CsBaCl3 in P4/mbm
functional: r²SCAN
average ε_∞: 2.434
orientationally averaged refractive index in the long-wavelength limit: 1.560
birefringence n_∥ − n_⊥ relative to the optic axis: 0.019

Al5C3N in P63mc, +1% biaxial strain in the (0001) plane
functional: AK13
average ε_∞: 6.391
orientationally averaged refractive index in the long-wavelength limit: 2.528

cadmium(II) selenide (CdSe) in R3m
functional: r2SCAN+D3(BJ)
remark: doubtful
average ε_∞: 6.431
orientationally averaged refractive index in the long-wavelength limit: 2.536
experimental value: CdSe (P63mc): refractive index 2.4 (at 4300 nm); CdSe (phase not stated): electronic permittivity 6.2 (optical frequency)

CsCd2BO3Cl2 in R32
functional: r2SCAN+D3(BJ)
average ε_∞: 2.434
orientationally averaged refractive index in the long-wavelength limit: 1.560
birefringence n_∥ − n_⊥ relative to the optic axis: -0.008

CsAg2RhF6 in R-3, +1.6% uniaxial strain along [11-20]
functional: AK13
average ε_∞: 2.644
orientationally averaged refractive index in the long-wavelength limit: 1.626

Ca3GeF2 in Cmcm, on the lattice of Ca3SnF2
functional: r²SCAN
remark: doubtful
average ε_∞: 9.650
orientationally averaged refractive index in the long-wavelength limit: 3.107

lutetium(III) phosphate (LuPO4) in P4/nbm
functional: PBEsol
average ε_∞: 3.781
orientationally averaged refractive index in the long-wavelength limit: 1.944
birefringence n_∥ − n_⊥ relative to the optic axis: -0.016
experimental value: LuPO4 (I41/amd): refractive index 1.855 (at 589 nm, along c)

Cu2Al2S3O in Pm
functional: r²SCAN
average ε_∞: 6.753
orientationally averaged refractive index in the long-wavelength limit: 2.599

BaPb3S4 in Cmmm, -1.6% uniaxial strain along [010]
functional: r²SCAN
remark: doubtful
average ε_∞: 9.970
orientationally averaged refractive index in the long-wavelength limit: 3.158

ordered Ga0.25Al0.75P0.5Sb0.5 in P-4m2, +2% uniaxial strain along [001], other dimensions held
functional: r²SCAN
remark: doubtful
average ε_∞: 9.806
orientationally averaged refractive index in the long-wavelength limit: 3.131

SrCa2N2 in P-3m1
functional: EV93
average ε_∞: 6.008
orientationally averaged refractive index in the long-wavelength limit: 2.451

CsAlTe2 in Ama2
functional: EV93
average ε_∞: 4.020
orientationally averaged refractive index in the long-wavelength limit: 2.005

Mg4ZnSe2Te3 in R3m
functional: PBEsol
remark: doubtful
average ε_∞: 5.999
orientationally averaged refractive index in the long-wavelength limit: 2.449

cadmium silicon diphosphide chalcopyrite
functional: r²SCAN
average ε_∞: 9.607
orientationally averaged refractive index in the long-wavelength limit: 3.100
experimental value: refractive index 3.379 (at 632.8 nm, along c, 300 K)

ordered KInSi0.5Ge1.5O6 in P1
functional: r²SCAN
average ε_∞: 3.185
orientationally averaged refractive index in the long-wavelength limit: 1.785

ordered Rb0.5K0.5CdCl2Br in I4/mmm
functional: PBEsol
average ε_∞: 3.594
orientationally averaged refractive index in the long-wavelength limit: 1.896